Computed values

crystal  space group  theory  result
Ti2CuBi3 intermetallic  P-4m2  DFT-r2SCAN  states at the Fermi level per eV per atom of its element (Ti 3d) 1.37; states at the Fermi level per eV per atom of its element (Cu 3d) 0.15; states at the Fermi level per eV per atom of its element (Bi 6s) 0.009; states at the Fermi level per eV per atom of its element (Bi 6p) 0.27
Ni3Ir  Pnma  DFT-r2SCAN  states at the Fermi level per eV per atom of its element (Ni 3d) 0.94; states at the Fermi level per eV per atom of its element (Ir 5d) 0.78
lanthanum magnesium oxide (La3MgO)  Pmmm  r²SCAN+rVV10  states at the Fermi level per eV per atom of its element (La 5d) 1.10; states at the Fermi level per eV per atom of its element (La 4f) 0.13; states at the Fermi level per eV per atom of its element (O 2p) 0.075
nickel cobalt sulfide (Ni3Co3S8)  R-3m  DFT-r2SCAN  states at the Fermi level per eV per atom of its element (Ni 3d) 0.28; states at the Fermi level per eV per atom of its element (Co 3d) 0.59; states at the Fermi level per eV per atom of its element (S 3p) 0.29
yttrium palladium oxide (YPd2O4)  I4_1/a  DFT-r2SCAN  states at the Fermi level per eV per atom of its element (Y 4d) 0.030; states at the Fermi level per eV per atom of its element (Pd 4d) 0.65; states at the Fermi level per eV per atom of its element (O 2p) 0.23
calcium iridium antimonide (Ca2IrSb2)  C2/m  r²SCAN+rVV10  states at the Fermi level per eV per atom of its element (Ca 3d) 0.31; states at the Fermi level per eV per atom of its element (Ir 5d) 0.61; states at the Fermi level per eV per atom of its element (Sb 5s) 0.029; states at the Fermi level per eV per atom of its element (Sb 5p) 0.35
manganese nickel antimonide (Mn4Ni15Sb)  P4/mmm  DFT-r2SCAN  states at the Fermi level per eV per atom of its element (Mn 3d) 0.18; states at the Fermi level per eV per atom of its element (Ni 3d) 0.47; states at the Fermi level per eV per atom of its element (Sb 5s) 0.041; states at the Fermi level per eV per atom of its element (Sb 5p) 0.25
manganese gallium aluminum carbide (Mn4GaAlC2)  P-6m2  DFT-r2SCAN  states at the Fermi level per eV per atom of its element (Mn 3d) 0.60; states at the Fermi level per eV per atom of its element (Ga 4s) 0.007; states at the Fermi level per eV per atom of its element (Ga 4p) 0.10; states at the Fermi level per eV per atom of its element (Al 3p) 0.11; states at the Fermi level per eV per atom of its element (C 2p) 0.036
Ba3Ge2Si2  C2/m  DFT-r2SCAN  states at the Fermi level per eV per atom of its element (Ba 5d) 0.25; states at the Fermi level per eV per atom of its element (Ge 4s) 0.010; states at the Fermi level per eV per atom of its element (Ge 4p) 0.48; states at the Fermi level per eV per atom of its element (Si 3p) 0.16
SrIn7Sn4  P-1  DFT-r2SCAN  states at the Fermi level per eV per atom of its element (Sr 4d) 0.28; states at the Fermi level per eV per atom of its element (In 5s) 0.10; states at the Fermi level per eV per atom of its element (In 5p) 0.25; states at the Fermi level per eV per atom of its element (Sn 5s) 0.067; states at the Fermi level per eV per atom of its element (Sn 5p) 0.31
Mn2RuIr6 intermetallic  P-1  DFT-r2SCAN  states at the Fermi level per eV per atom of its element (Mn 3d) 0.60; states at the Fermi level per eV per atom of its element (Ru 4d) 1.10; states at the Fermi level per eV per atom of its element (Ir 5d) 0.91
Sr2Cu5Zn5 intermetallic  Pmmm  DFT-r2SCAN  states at the Fermi level per eV per atom of its element (Sr 4d) 0.81; states at the Fermi level per eV per atom of its element (Cu 3d) 0.090; states at the Fermi level per eV per atom of its element (Zn 3d) 0.008
AuBe5-type ZrNi5  -  DFT-r2SCAN  states at the Fermi level per eV per atom of its element (Zr 4d) 0.31; states at the Fermi level per eV per atom of its element (Ni 3d) 0.69
Ag3TeSe  R32  DFT-r2SCAN  states at the Fermi level per eV per atom of its element (Ag 4d) 0.061; states at the Fermi level per eV per atom of its element (Te 5s) 0.008; states at the Fermi level per eV per atom of its element (Te 5p) 0.37; states at the Fermi level per eV per atom of its element (Se 4p) 0.30
NbFeRu2  Fm-3m  DFT-r2SCAN  states at the Fermi level per eV per atom of its element (Nb 4d) 0.27; states at the Fermi level per eV per atom of its element (Fe 3d) 0.25; states at the Fermi level per eV per atom of its element (Ru 4d) 0.20
Ca2Ag5Ga2  P4/mmm  DFT-r2SCAN  states at the Fermi level per eV per atom of its element (Ca 3d) 0.43; states at the Fermi level per eV per atom of its element (Ag 4d) 0.054; states at the Fermi level per eV per atom of its element (Ga 4s) 0.096; states at the Fermi level per eV per atom of its element (Ga 4p) 0.67
YSbOSe2  P4/nmm  r²SCAN+rVV10  states at the Fermi level per eV per atom of its element (Y 4d) 0.001; states at the Fermi level per eV per atom of its element (Sb 5s) 0.003; states at the Fermi level per eV per atom of its element (Sb 5p) 0.030; states at the Fermi level per eV per atom of its element (O 2p) 0.00; states at the Fermi level per eV per atom of its element (Se 4p) 0.006
scandium hafnium copper germanide (ScHf2Cu4Ge4)  Immm  DFT-r2SCAN  states at the Fermi level per eV per atom of its element (Sc 3d) 0.67; states at the Fermi level per eV per atom of its element (Hf 5d) 0.69; states at the Fermi level per eV per atom of its element (Cu 3d) 0.077; states at the Fermi level per eV per atom of its element (Ge 4s) 0.015; states at the Fermi level per eV per atom of its element (Ge 4p) 0.15
YPdB4  I4/mmm  DFT-r2SCAN  states at the Fermi level per eV per atom of its element (Y 4d) 0.38; states at the Fermi level per eV per atom of its element (Pd 4d) 0.29; states at the Fermi level per eV per atom of its element (B 2p) 0.14
Nb4FeSi  P4/mcc  DFT-r2SCAN  states at the Fermi level per eV per atom of its element (Nb 4d) 0.98; states at the Fermi level per eV per atom of its element (Fe 3d) 0.83; states at the Fermi level per eV per atom of its element (Si 3p) 0.099
Sc3ZrRu intermetallic  C2/m  DFT-r2SCAN  states at the Fermi level per eV per atom of its element (Sc 3d) 0.64; states at the Fermi level per eV per atom of its element (Zr 4d) 0.78; states at the Fermi level per eV per atom of its element (Ru 4d) 0.21
La4GaSbN  Cmcm  r²SCAN+rVV10  states at the Fermi level per eV per atom of its element (N 2p) 0.063
CrFeIr2 intermetallic  P4/mmm  DFT-r2SCAN  states at the Fermi level per eV per atom of its element (Cr 3d) 0.33; states at the Fermi level per eV per atom of its element (Fe 3d) 0.33; states at the Fermi level per eV per atom of its element (Ir 5d) 0.54
Sr2Ca6IrAu intermetallic  Fm-3m  DFT-r2SCAN  states at the Fermi level per eV per atom of its element (Sr 4d) 1.07; states at the Fermi level per eV per atom of its element (Ca 3d) 0.39; states at the Fermi level per eV per atom of its element (Ir 5d) 0.16; states at the Fermi level per eV per atom of its element (Au 5d) 0.030